{"formula": "ZnInAsTe", "sg": "No. 160", "xc": "PBEsol", "bulk modulus [GPa]": 52}
{"formula": "Pd₈CdGa₃", "sg": "No. 1", "xc": "PET-OMat-S (machine-learned potential)", "transverse acoustic velocity vT in polycrystalline form [km/s]": 1.737, "θD from elastic constants [K]": 233.7}
{"formula": "IrRh₂Al₃", "sg": "No. 123", "case": "(101) surface plane, 11.3 Å thick film", "xc": "r²SCAN+SOC", "WF [eV]": 3.94}
{"formula": "Pd4NiCu3", "sg": "P4/mmm", "case": "Co substituting for Cu (site 2 of 3), 1 in 12", "xc": "r2SCAN", "remark": "doubtful", "substitution energy E_sub [eV]": 0.21}